DFT (PBEsol) run on AlInSc2O6 (space group R3) (remark: doubtful) finished: hole mass (harmonic mean over directions) = 1.792 m_e
PBE+D3(BJ) run on Hf2Te3S3 (space group Pm) finished: formation energy = -0.9 eV per atom
DFT (PBE) run on rhombohedral BiFeO3 (space group R3c), Pb on the Bi site, 1 in 6 finished: calculated widest gap near the Fermi level = 0.430 eV, calculated gap between filled and empty levels = 0.000 eV
PW91 run on PbGe2Si9C12 (space group P3m1) finished: electron effective mass = 0.45 electron masses
rev-vdW-DF2 run on PbGe3Se4 (space group I4/mmm) finished: formation energy = -0.3 eV per atom
DFT (PBE) run on sinoite (Si2N2O), (010) surface plane, 11.0 Å film finished: electron affinity = 3.4 eV
DFT (PBEsol) run on AuInTe2 (space group R3m), (11-20) surface, 4.5 Å film finished: electron affinity = 4.0 eV
DFT (r2SCAN) run on NbCrGe(10-10) (space group P-62m), 11.6 Å film (remark: doubtful) finished: density of states within about 0.2 eV of the Fermi level = 0.708 states/eV per atom
PBE+D3(BJ) run on PbSnO2 (space group P4/nmm), N substituting for O (next to 4 Pb), under +1.6% of biaxial strain in the (001) plane, 6.25% N finished: net spin moment of the cell = 0.999 μB, largest spin moment on one atom = 0.209 μB
DFT (PBEsol) run on In2GaSb3 (space group P3m1), neutral In vacancy (site 2 of 2), 24-atom cell, from the pure elements finished: formation energy = 2.0 eV
HSE06@PBE run on B2PN (space group Pmc21) finished: calculated band gap = 1.7 eV
DFT (PBE) run on Ga6As5Bi (space group Cm) finished: lattice constant a = 13.79 Å, lattice constant b = 4.148 Å, lattice constant c = 11.80 Å
r2SCAN+D3(BJ)-ATM run on Al6As5P (space group P31m), (10-10) surface, 18.1 Å film finished: electron affinity = 3.7 eV
DFT (r2SCAN) run on GeSn3O8 (space group Immm), P substituting for O (site 3 of 3), 1 in 16 finished: substitution energy = 6.4 eV
DFT (PBE) run on VCo2Si6 (space group P-3m1), Sn on the Si site (next to 1 Co, 3 Si and 3 V), 1 in 24 finished: substitution energy = 1.1 eV
DFT (PBE) run on Ga3SbAs2 (space group P3m1) finished: lattice constant a = 4.179 Å, lattice constant c = 10.24 Å, density = 5.157 g/cm³, mean distance to the nearest neighbour = 2.518 Å, shortest distance between two atoms = 2.482 Å